GGA-PBE gives Al2SrSi2 (P-3m1) (external pressure of 3 GPa) a cell volume per atom of 21.8 Å³ per atom. r²SCAN predicts that SnGe2O6 (C222) (external pressure of 4 GPa) has a cell volume per atom of 17.4 Å³ per atom.